compound & symmetry & theory & remark & mean phonon thermal conductivity κ$_{ph}$ at a temperature of 300 K [W/mK] & c-axis lattice thermal conductivity at room temperature [W/mK] & directionally averaged lattice thermal conductivity at room temperature without isotope scattering [W/mK] \\
\hline
HgO & P3221 & rev-vdW-DF2 & doubtful: two programs disagree under rev-vdW-DF2 & 1.421 & 1.840 & 1.425 \\